LaY7Pd40Sn8 (I4/mmm) by r²SCAN → mass per unit volume 9.79 g/cc, ΔE vs. competing phases 24 meV atom⁻¹, cohesive energy of the solid 4.69 eV/atom, D(EF) 0.16 per eV per atom
NdIr2B2 (Fddd, No. 70) by r²SCAN → mass per unit volume 12.17 g/cc, ΔE vs. competing phases -61 meV atom⁻¹, D(EF) 0.40 per eV per atom
Ni15FeSi8O32 (C2/m, No. 12) by HSE06 → mass per unit volume 5.31 g/cc
orthorhombic copper germanide by GGA-PBEsol → mass per unit volume 8.95 g/cc, D(EF) 0.27 per eV per atom
Ca16CoSi7O32 (P1) by r2SCAN0 → mass per unit volume 3.42 g/cc, ΔE vs. competing phases 22 meV atom⁻¹
Rb2Pb2Se3 (P2_1/c, No. 14) by r2SCAN+rVV10 → mass per unit volume 5.79 g/cc, ΔE vs. competing phases 17 meV atom⁻¹, cohesive energy of the solid 3.22 eV/atom
hcp cadmium metal by r2SCAN+rVV10 → mass per unit volume 8.72 g/cc, cohesive energy of the solid 1.33 eV/atom, D(EF) 0.224 per eV per atom; vs experimental value: density 8650 kg/m³ (hcp, 293 K), cohesive energy 1.2 eV per atom
PtAu (P4/nmm, No. 129) by r²SCAN → mass per unit volume 19.90 g/cc, ΔE vs. competing phases 31 meV atom⁻¹, cohesive energy of the solid 4.52 eV/atom, D(EF) 0.84 per eV per atom
murdochite-type Ni6MnO8 by GGA-PBEsol → mass per unit volume 6.45 g/cc, ΔE vs. competing phases 185 meV atom⁻¹
Lu2Co12P7 (P-6, No. 174) by r²SCAN → mass per unit volume 8.70 g/cc, ΔE vs. competing phases 1 meV atom⁻¹, cohesive energy of the solid 4.95 eV/atom, D(EF) 0.37 per eV per atom
AgAuSe (C2/m, No. 12) by r²SCAN → mass per unit volume 9.24 g/cc, ΔE vs. competing phases 6 meV atom⁻¹, cohesive energy of the solid 3.05 eV/atom, D(EF) 0.06 per eV per atom
Bi8OsSb3S16Br4 (P-1, No. 2) by r2SCANh → mass per unit volume 6.26 g/cc, ΔE vs. competing phases 78 meV atom⁻¹
La9Sb5O5 (P4/n, No. 85) by r2SCAN+rVV10 → mass per unit volume 6.34 g/cc, ΔE vs. competing phases -8 meV atom⁻¹, cohesive energy of the solid 5.98 eV/atom, D(EF) 0.34 per eV per atom
AuGa5Te8 (P-42m) by r2SCAN+rVV10 → mass per unit volume 6.09 g/cc, ΔE vs. competing phases 8 meV atom⁻¹, cohesive energy of the solid 3.10 eV/atom
TaRuP (Pnma, No. 62) by r²SCAN → mass per unit volume 12.42 g/cc, ΔE vs. competing phases -58 meV atom⁻¹, cohesive energy of the solid 6.72 eV/atom, D(EF) 0.20 per eV per atom
TiTa2B2 (P4/mbm, No. 127) by r²SCAN → mass per unit volume 11.80 g/cc, ΔE vs. competing phases 2 meV atom⁻¹, cohesive energy of the solid 7.29 eV/atom, D(EF) 0.58 per eV per atom